Task: estimate the r²SCAN+rVV10 result for cubic Laves phase HfZn<sub>2</sub>.
Answer: spin contribution to the Hf magnetic moment 0.60 μ_B